DFT results

| Compound | Symmetry | Case | Method | Result |
|---|---|---|---|---|
| TiRuAl2 | Fm-3m, No. 225 | - | PET-OMat-S (machine-learned potential) | ΔEf -0.45 eV/atom |
| Ca3Mg2Cu2P4 | P-3m1, No. 164 | - | MACE-MPA-0 (machine-learned potential) | ΔEf -0.91 eV/atom |
| Mg2RuGa3 | R-3m | -1% biaxial strain in the (0001) plane | r²SCAN | minimum optical phonon frequency ω_min at the Γ point (imaginary modes negative) 58.91 cm⁻¹ |
| Cd2Zn6S5Se3 | P3m1, No. 156 | - | PET-OMat-S (machine-learned potential) | bulk modulus B 59 GPa |